DFT (r2SCAN) gives erbium phosphide (ErP) [Fm-3m] a Drude plasma frequency of 2.0 eV, a Fermi-surface rms of the electron group velocity of 0.66 ×10⁶ m/s, a logarithmic average phonon frequency ω_log of 27 meV, a λ-weighted rms phonon frequency √⟨ω²⟩ of 30 meV, a λ⟨ω²⟩ of 95 meV² and a phonon energy at which the cumulative electron-phonon coupling λ(ω) reaches half its total of 31 meV.
r2SCAN+rVV10 predicts that Ga1 Se2 [P1] (300 K) has an upper cut-off frequency enclosing 50% of the integrated spectral thermal conductivity κ(ω) of 39 1/cm and an upper cut-off frequency enclosing 90% of the integrated spectral thermal conductivity κ(ω) of 90 1/cm.
DFT (r2SCAN) predicts that dimolybdenum carbide (Mo2C) [P-31m] has a cell volume per atom of 12 Å^3/atom.
DFT (r2SCAN) gives N3 Nb1 Sr2 [C2/c] a root-mean-square displacement of Sr along one axis at 0 K of 0.042 Å, a root-mean-square displacement of Nb along one axis at 0 K of 0.033 Å and a root-mean-square displacement of N along one axis at 0 K of 0.063 Å.